## Zr2C [P-31m]
DFT (r2SCAN) results
volume: 17.0 Å³ per atom

## BaSrCa₂O₄ [No. 65]
DFT (PBEsol) results
volume: 16.4 Å³ per atom

## Hg2AlBiO6 [R3]
DFT (PBEsol) results
volume: 12.9 Å³ per atom

## ZrPtSSe₃ [No. 6]
r²SCAN+D3(BJ) results
volume: 22.4 Å³ per atom